Simulation summary

InGaZnO4 in a low-density amorphous state at 4.75 g/cm³, In atom (with a share of the trapped electrons; neighbours O at 2.11, 2.21, 2.24 and 2.25 Å; nearest metal Zn at 2.58 Å; 1.52 Å from the defect) at an O vacancy (charge 0; the missing O was bonded to 1 In, 1 Ga and 1 Zn; nearest metals In at 1.5 Å, Zn at 1.7 Å, Ga at 2.7 Å, Zn at 2.9 Å and Zn at 3.5 Å); r²SCAN (remark: such values missed their lab check, which had only other elements; a learned potential made the glass; includes a lasting rearrangement of the glass); C_Q(¹¹⁵In): -236 MHz; EFG asymmetry parameter η: 0.55